Cl impurity at the Σ27 (115)/[1-10] symmetric tilt grain boundary in fcc Cu, solute in place of Cu, solute density per area 1.0 nm⁻²
functional: r²SCAN + Landauer transport
remark: this method missed its lab check on pure metals' clean boundaries; may depend on the cell's size; the solute changed the boundary's structure; may not be converged; the boundary changed form in its last relaxation
solute-induced increase in specific grain boundary resistance: 0.134 fΩ m²
area-normalized resistance: 0.255 fΩ m²
1 − T̄ (T̄ = mean electron transmission probability): 22.4 %
G/A (Landauer): 0.8766 ×10¹⁵ S/m²

Mg on the Ni site at the Σ3 (111)[1-10] symmetric tilt grain boundary of CsCl-type NiAl, 3.52 at/nm² of solute
functional: LAK + Landauer transport
remark: the same calculation in r2SCAN missed its lab check on pure metals' clean boundaries; the solute changed the boundary's structure; may not be converged
solute-induced increase in specific grain boundary resistance: 0.209 fΩ m²
area-normalized resistance: 0.927 fΩ m²
1 − T̄ (T̄ = mean electron transmission probability): 50.0 %
G/A (Landauer): 0.5395 ×10¹⁵ S/m²

Si at the Σ3 (112)[1-10] symmetric tilt grain boundary (coherent twin) in bcc W, solute in place of W, solute density per area 2.71 nm⁻²
functional: r²SCAN + Landauer transport
remark: this method missed its lab check on pure metals' clean boundaries; may not be converged
solute-induced increase in specific grain boundary resistance: 0.509 fΩ m²
area-normalized resistance: 1.50 fΩ m²
1 − T̄ (T̄ = mean electron transmission probability): 55.7 %
G/A (Landauer): 0.3705 ×10¹⁵ S/m²

Mg at the Σ7 (321)[-111] symmetric tilt grain boundary in fcc Ir, substituting for Ir, 3.62 solute atoms per nm²
functional: LAK + Landauer transport
remark: the same calculation in r2SCAN missed its lab check on pure metals' clean boundaries; the solute changed the boundary's structure; may not be converged
solute-induced increase in specific grain boundary resistance: 0.139 fΩ m²
area-normalized resistance: 0.956 fΩ m²
1 − T̄ (T̄ = mean electron transmission probability): 65.4 %
G/A (Landauer): 0.6838 ×10¹⁵ S/m²

Co substituting for Ru at the Σ9 (221)[1-10] symmetric tilt grain boundary in CsCl-type RuAl, 1.25 solute atoms per nm²
functional: r²SCAN + Landauer transport
remark: this method missed its lab check on pure metals' clean boundaries; what a magnetic solute adds depends strongly on the functional; may not be converged
solute-induced increase in specific grain boundary resistance: 0.201 fΩ m²
area-normalized resistance: 1.05 fΩ m²
1 − T̄ (T̄ = mean electron transmission probability): 59.2 %
G/A (Landauer): 0.5631 ×10¹⁵ S/m²

Mn-doped (20-21)[1-210] symmetric tilt grain boundary in hcp Ru, solute in place of Ru, solute density per area 1.39 nm⁻²
functional: LDA + Landauer transport
remark: the same calculation in r2SCAN missed its lab check on pure metals' clean boundaries; what a magnetic solute adds depends strongly on the functional; may not be converged
solute-induced increase in specific grain boundary resistance: 0.054 fΩ m²
area-normalized resistance: 0.521 fΩ m²
1 − T̄ (T̄ = mean electron transmission probability): 43.9 %
G/A (Landauer): 0.8425 ×10¹⁵ S/m²

Ta_Al substitutional defect at the θ-CuAl2 (211) twin interface, 2.71 at/nm² of solute
functional: LAK + Landauer transport
remark: the same calculation in r2SCAN missed its lab check on pure metals' clean boundaries; may include another fault beside the boundary; the solute changed the boundary's structure; may not be converged
solute-induced increase in specific grain boundary resistance: 0.298 fΩ m²
area-normalized resistance: 1.25 fΩ m²
1 − T̄ (T̄ = mean electron transmission probability): 53.7 %
G/A (Landauer): 0.4313 ×10¹⁵ S/m²

Ru on Si sites of the (101) twin boundary in the C54 polymorph of TiSi2, areal solute density 1.24 atoms/nm², lattice parameters ordered a < b < c
functional: LAK + Landauer transport
remark: the same calculation in r2SCAN missed its lab check on pure metals' clean boundaries; may not be converged
solute-induced increase in specific grain boundary resistance: 0.337 fΩ m²
area-normalized resistance: 1.30 fΩ m²
1 − T̄ (T̄ = mean electron transmission probability): 45.7 %
G/A (Landauer): 0.3512 ×10¹⁵ S/m²